Calculated properties

gas-phase dissociative ionization e⁻ + AlH2(NMe2) → AlH2 + NMe2⁺ + 2 e⁻ / r2SCAN-D4//ωB97X-D3(BJ) (remark: not checked against measurements; a ground state's spin is unsure; the ion is taken intact, though it has a lower isomer) / thermochemical threshold energy at 0 K 12.38 eV
gas-phase dissociative electron attachment e⁻ + Ti(NMe2)2 → Ti(NMe2)⁻ + NMe2 / PBE0-D3(BJ)//ωB97X-D3(BJ) (remark: not checked against measurements) / thermochemical threshold energy at 0 K 2.86 eV
gas-phase ion-pair formation e⁻ + Sn(O)Me → SnO⁻ + CH3⁺ + e⁻ / PBE0-D3(BJ)//ωB97X-D3(BJ) (remark: not checked against measurements) / thermochemical threshold energy at 0 K 9.99 eV
gas-phase dissociative ionization e⁻ + GaMe(iPr) → GaMe + iPr⁺ + 2 e⁻ / B2GP-PLYP-D3(BJ)//ωB97X-D3(BJ) (remark: not checked against measurements) / thermochemical threshold energy at 0 K 8.37 eV
the gas-phase dissociative ionization e⁻ + InMe(NMe2)2 → In(NMe2)2⁺ + CH3 + 2 e⁻ / ωB97M-V//ωB97X-D3(BJ) (remark: not checked against measurements; a ground state's spin is unsure) / thermochemical threshold energy at 0 K 9.10 eV
the gas-phase dissociative electron attachment e⁻ + MoOCl(OEt) → MoCl(OEt)⁻ + O / PBE0-D3(BJ)//ωB97X-D3(BJ) (remark: not checked against measurements) / thermochemical threshold energy at 0 K 5.06 eV
reaction TiCl(NH<sub>2</sub>)<sub>3</sub>(g) + e⁻ → Ti(NH<sub>2</sub>)<sub>3</sub>⁺(g) + Cl(g) + 2e⁻ / ωB97M-V//ωB97X-D3(BJ) (remark: not checked against measurements) / thermochemical threshold energy at 0 K 10.87 eV
gas-phase dissociative electron attachment e⁻ + HfMeF → HfF + CH3⁻ / B2GP-PLYP-D3(BJ)//ωB97X-D3(BJ) (remark: not checked against measurements; the spin-orbit correction may lower a closed shell slightly too much) / thermochemical threshold energy at 0 K 2.95 eV
ionizing electron–RuBr<sub>2</sub>(CO)<sub>2</sub> collision producing RuBr<sub>2</sub>(CO) + CO⁺ + 2e in the gas phase / ωB97M-V//ωB97X-D3(BJ) (remark: not checked against measurements) / thermochemical threshold energy at 0 K 15.69 eV
gas-phase dissociative electron attachment e⁻ + GaH2(NMe2) → GaH(NMe2) + H⁻ / CCSD(T)//ωB97X-D3(BJ) (remark: not checked against measurements) / thermochemical threshold energy at 0 K 2.79 eV
the gas-phase dissociative electron attachment e⁻ + WCp2H2 → WCpH2 + Cp⁻ / r2SCAN-D4//ωB97X-D3(BJ) (remark: not checked against measurements; a ground state's spin is unsure) / thermochemical threshold energy at 0 K 3.62 eV
the gas-phase ion-pair formation e⁻ + NbOBr3 → NbOBr2⁺ + Br⁻ + e⁻ / CCSD(T)//ωB97X-D3(BJ) (remark: not checked against measurements; some of this molecule's thresholds have a large triples correction) / thermochemical threshold energy at 0 K 9.00 eV